Simulation summary

| compound | system | functional | remark | result |
|---|---|---|---|---|
| C dangling bond (backed by three Si, a C adatom over a second-layer C) with added H near the interface of nitrided SiO2 on the polar faces of 4H-SiC | 0.4 Å into the amorphous SiO2 from interface 1, the Si face, (0001), of 4H-SiC against nitrided SiO2 | HSE | one site in one model | net spin magnetic moment in charge state +2 0.00 μB |
| substitutional S on the O site near the interface of amorphous HfO₂ on monolayer MoS₂ | 1.4 Å into the amorphous HfO2 from interface 2, at a site bonded to 4 Hf | HSE06+D3(BJ) | one site in one model | net spin magnetic moment in charge state +2 0.00 μB; closest-neighbor bond length of the S atom, to O, charge state +2 1.672 Å; Q(S) from IAO analysis, charge state +2 0.11 e |
| Al on Ga's site near the interface of amorphous Al2O3 on amorphous InGa3Zn2O8 | 2.1 Å into the amorphous InGa3Zn2O8 from interface 1, at a site bonded to 4 O | HSE | one site in one model | net spin magnetic moment in charge state 0 0.00 μB; closest-neighbor bond length of the Al atom, to O, charge state 0 1.773 Å; Q(Al) from IAO analysis, charge state 0 1.29 e |
| Si dangling bond (backed by two Si and one O) with B in place of the Si near the interface of SiO2 on Si0.75Ge0.25(001) strained to Si | 0.8 Å into the Si0.75Ge0.25 from interface 2 | HSE | one site in one model | net spin magnetic moment in charge state 0 0.00 μB; closest-neighbor bond length of the B atom, to O, charge state 0 1.341 Å; Q(B) from IAO analysis, charge state 0 0.06 e |
| interstitial H defect in the near-interface region of an amorphous Al₂O₃/bixbyite In₂O₃(001) stack | 0.4 Å into the amorphous Al2O3 from interface 2, bonded to 1 O at charge +1, bonded to 1 In at charge -1 | HSE | one site in one model | net spin magnetic moment in charge state +1 0.00 μB; closest-neighbor bond length of the H atom, to O, charge state +1 0.968 Å; Q(H) from IAO analysis, charge state +1 0.40 e |
| O_i near the o-Hf₀.₅Zr₀.₅O₂(100)/a-SiO₂ interface | 1.3 Å into the amorphous SiO2 from interface 1, bonded to 1 O + 1 Si at charge 0, bonded to 1 Hf + 1 Si at charge -2 | HSE | one site in one model | net spin magnetic moment in charge state 0 0.00 μB; length of the shortest bond formed by the O atom, with O, in the 0 charge state 1.419 Å; Q(O) from IAO analysis, charge state 0 -0.45 e |
| Cl_i near the a-HfO₂/a-InGaZn₄O₇ interface | 3.2 Å into the amorphous InGaZn4O7 from interface 2, bonded to 3 Hf + 1 In + 1 Zn at charge +3, bonded to 2 Zn at charge -1 | HSE | one site in one model; its depth differs with its charge | net spin magnetic moment in charge state +2 1 μB; closest-neighbor bond length of the Cl atom, to Zn, charge state +2 2.506 Å; Q(Cl) from IAO analysis, charge state +2 -0.28 e; peak single-atom spin from Hirshfeld population analysis, on O, in the +2 charge state 0.46 μB |
| O-vacancy–H complex near the interface of HfO₂ on SiO₂ on Si(001) (model 2) | 2.6 Å into the amorphous SiO2 from interface 1, the upper (001) face of Si against SiO2 | HSE | one site in one model | net spin magnetic moment in charge state +1 0.00 μB; closest-neighbor bond length of the H atom, to Si, charge state +1 1.477 Å; Q(H) from IAO analysis, charge state +1 -0.22 e |
| Ge on Ga's site with added H near the interface of Si3N4 on the polar faces of GaN | 3.2 Å into the GaN from interface 1, the Ga face, (0001), of GaN against Si3N4 | HSE | one site in one model; the passivant doesn't stay bonded at the defect | net spin magnetic moment in charge state +2 0.00 μB |
| single oxygen vacancy near the interface between (100)-oriented orthorhombic HfO₂ and the amorphous Al₂O₃ beneath it | 2.1 Å into the orthorhombic HfO2 from interface 2, at a site bonded to 3 Hf | HSE | one site in one model | net spin magnetic moment in charge state 0 0.00 μB; nearest Hf–Hf spacing across the vacancy for q = 0 3.41 Å |
| P_In defect near the interface between Al₂O₃ and In-terminated InP(001) | 0.4 Å into the InP from interface 1, the upper cation-terminated (001) face of InP against Al2O3, at a site bonded to 3 O + 2 P | HSE | one site in one model | net spin magnetic moment in charge state +1 1 μB; closest-neighbor bond length of the P atom, to O, charge state +1 1.518 Å; Q(P) from IAO analysis, charge state +1 1.25 e; peak single-atom spin from Hirshfeld population analysis, on P, in the +1 charge state 0.30 μB |
| normal Si-Si bond near the interface between SiO₂ and Si₀.₅Ge₀.₅(001) strained to the Si lattice constant | 1.5 Å into the Si0.5Ge0.5 from interface 1, at a site bonded to 1 Ge + 1 O + 2 Si | HSE | one site in one model | net spin magnetic moment in charge state 0 0.00 μB; shortest distance across the site, Si-Si (charge state 0) 2.31 Å |
| an In vacancy near the interface of Al2O3 on In0.5Ga0.5As(110) | 7.0 Å into the In0.5Ga0.5As from interface 2, the lower (110) face of In0.5Ga0.5As against Al2O3, at a site bonded to 4 As | HSE | one site in one model; the defect moves or rebonds away from this site | net spin magnetic moment in charge state +2 1 μB; nearest As–As spacing across the vacancy for q = +2 2.49 Å; peak single-atom spin from Hirshfeld population analysis, on Ga, in the +2 charge state 0.39 μB |
| O_i near the a-Al₂O₃/a-In₃GaZn₂O₈ interface | 3.6 Å into the amorphous Al2O3 from interface 1, bonded to 1 Al + 1 In + 1 O at charge +1, bonded to 3 Al at charge -2 | HSE | one site in one model | net spin magnetic moment in charge state 0 0.00 μB; length of the shortest bond formed by the O atom, with O, in the 0 charge state 1.444 Å; Q(O) from IAO analysis, charge state 0 -0.44 e |
| freestanding monolayer h-BN with Nb substituted at the N site | - | HSE | the same atoms are lower as another defect; the spin is unsure; such sites, shapes and spins missed their lab check | total magnetic moment (spin only) in charge state 0 2 μB |
| N on O's site near the interface of amorphous SiO2 on amorphous InGaZnO4 | 0.8 Å into the amorphous InGaZnO4 from interface 1, at a site bonded to 1 Ga + 1 In + 1 Si | HSE | one site in one model | net spin magnetic moment in charge state +3 2 μB; closest-neighbor bond length of the N atom, to O, charge state +3 1.204 Å; Q(N) from IAO analysis, charge state +3 -0.21 e; peak single-atom spin from Hirshfeld population analysis, on O, in the +3 charge state 0.83 μB |
| C on N's site with added H near the interface of Al2O3 on GaN(0001) | 6.1 Å into the GaN from interface 2, the N face, (000-1), of GaN against Al2O3 | HSE | one site in one model | net spin magnetic moment in charge state 0 0.00 μB |
| interstitially incorporated C close to where the Al₂O₃ film meets the 4H-SiC(0001) substrate | 3.1 Å into the amorphous Al2O3 from interface 1, the Si face, (0001), of 4H-SiC against Al2O3, bonded to 1 Al + 2 O at charge +2, bonded to 4 Al at charge -4 | HSE | one site in one model; its depth differs with its charge | net spin magnetic moment in charge state +2 0.00 μB; closest-neighbor bond length of the C atom, to O, charge state +2 1.277 Å; Q(C) from IAO analysis, charge state +2 0.30 e |
| O interstitial near where Al₂O₃ meets the (0001) face of Al₀.₂₅Ga₀.₇₅N | 0.5 Å into the Al0.25Ga0.75N from interface 1, the Ga face, (0001), of Al0.25Ga0.75N against Al2O3, bonded to 1 Al + 3 Ga at charge +2, bonded to 1 Al + 2 Ga at charge -2 | HSE | one site in one model; the defect moves or rebonds away from this site; its depth differs with its charge | net spin magnetic moment in charge state -2 0.00 μB; closest-neighbor bond length of the O atom, to Al, charge state -2 1.779 Å; Q(O) from IAO analysis, charge state -2 -0.80 e |
| In vacancy near the heterointerface of In₀.₅Ga₀.₅As grown pseudomorphically on InP(001) | 3.7 Å into the InP from interface 1, at a site bonded to 4 P | HSE | one site in one model; the defect moves or rebonds away from this site | net spin magnetic moment in charge state -1 0.00 μB; nearest P–P spacing across the vacancy for q = -1 2.26 Å |
| one O atom on free-standing monolayer h-BN with a single B vacancy whose 3 rim atoms are replaced by O | where it lands | r2SCAN+rVV10 | - | total spin magnetic moment 0.00 μB |
| an O vacancy near the interface of monoclinic ZrO2(001) on amorphous SiO2 | 5.9 Å into the monoclinic ZrO2 from interface 2, at a site bonded to 3 Zr | HSE | one site in one model | net spin magnetic moment in charge state +2 0.00 μB; nearest Zr–Zr spacing across the vacancy for q = +2 3.68 Å |
| interstitial O near the interface of amorphous ZrO2 on amorphous Al2O3 | 5.3 Å into the amorphous ZrO2 from interface 1, bonded to 3 Zr at charge +2, bonded to 3 Zr at charge -2 | HSE | one site in one model; its depth differs with its charge | net spin magnetic moment in charge state -2 0.00 μB; closest-neighbor bond length of the O atom, to Zr, charge state -2 2.012 Å; Q(O) from IAO analysis, charge state -2 -0.75 e |
| near-interface Si dangling-bond defect in HfO₂/Si(001) (three Si neighbors) after substitution of B for the undercoordinated atom | 0.7 Å into the Si from interface 2, the lower (001) face of Si against HfO2 | HSE | one site in one model | net spin magnetic moment in charge state -2 0.00 μB; closest-neighbor bond length of the B atom, to Si, charge state -2 2.015 Å; Q(B) from IAO analysis, charge state -2 -1.01 e |
| P_Si with additional H near the interface of HfO₂/SiO₂ on strained Si₀.₇₅Ge₀.₂₅(001) (strained to Si) | 2.1 Å into the Si0.75Ge0.25 from interface 1, the upper (001) face of Si0.75Ge0.25 against SiO2 | HSE | one site in one model; its depth differs with its charge | net spin magnetic moment in charge state +1 1 μB; peak single-atom spin from Hirshfeld population analysis, on Si, in the +1 charge state 0.49 μB |
| oxygen vacancy (V_O) in the vicinity of the HfO₂/Ge(001) interface | 1.2 Å into the amorphous HfO2 from interface 1, the upper (001) face of Ge against HfO2, at a site bonded to 1 Ge + 1 Hf | HSE | one site in one model; the defect moves or rebonds away from this site | net spin magnetic moment in charge state +2 0.00 μB; min. Ge-Hf distance across vacancy (charge state +2) 3.55 Å |
| a Si vacancy with added 3 H near the interface of Si4O5N2 on Si(001) | 1.0 Å into the Si from interface 1 | HSE | one site in one model | net spin magnetic moment in charge state +2 1 μB; peak single-atom spin from Hirshfeld population analysis, on Si, in the +2 charge state 0.49 μB |
| O-deficient site (V_O) with added F close to the a-Al₂O₃/a-SiO₂ interface | 5.2 Å into the amorphous Al2O3 from interface 1 | HSE | one site in one model | net spin magnetic moment in charge state -1 0.00 μB; closest-neighbor bond length of the F atom, to Al, charge state -1 1.833 Å; Q(F) from IAO analysis, charge state -1 -0.49 e |
| interstitial H near the interface of pseudomorphic Ge on Si(001) | 4.1 Å into the Si from interface 1, bonded to 2 Si at charge +1, bonded to 1 Si at charge -1 | HSE | one site in one model | net spin magnetic moment in charge state 0 1 μB; closest-neighbor bond length of the H atom, to Si, charge state 0 1.625 Å; Q(H) from IAO analysis, charge state 0 -0.11 e; peak single-atom spin from Hirshfeld population analysis, on Si, in the 0 charge state 0.17 μB |
| O_i near the a-Al₂O₃/a-InGaZn₄O₇ interface | 4.3 Å into the amorphous InGaZn4O7 from interface 1, bonded to 1 Ga + 1 In + 2 Zn at charge 0, bonded to 2 Al + 1 In + 1 Zn at charge -2 | HSE | one site in one model; its depth differs with its charge | net spin magnetic moment in charge state -1 1 μB; closest-neighbor bond length of the O atom, to Zn, charge state -1 1.988 Å; Q(O) from IAO analysis, charge state -1 -0.69 e; peak single-atom spin from Hirshfeld population analysis, on O, in the -1 charge state 0.59 μB |
| interstitial O near the interface of SiO₂ with GaN of either polarity | 0.8 Å into the amorphous SiO2 from interface 1, the Ga face, (0001), of GaN against SiO2, bonded to 2 Ga + 1 Si at charge +1, bonded to 1 Ga + 1 Si at charge -2 | HSE | one site in one model; the defect moves or rebonds away from this site | net spin magnetic moment in charge state -1 1 μB; closest-neighbor bond length of the O atom, to Si, charge state -1 1.624 Å; Q(O) from IAO analysis, charge state -1 -0.86 e; peak single-atom spin from Hirshfeld population analysis, on O, in the -1 charge state 0.68 μB |
| In dangling bond (backed by two As and two O) with Si in place of the In near the interface of Al2O3 on In-terminated InAs(001) | 1.0 Å into the InAs from interface 1, the upper cation-terminated (001) face of InAs against Al2O3 | HSE | one site in one model; the defect moves or rebonds away from this site | net spin magnetic moment in charge state 0 0.00 μB; closest-neighbor bond length of the Si atom, to O, charge state 0 1.683 Å; Q(Si) from IAO analysis, charge state 0 0.86 e |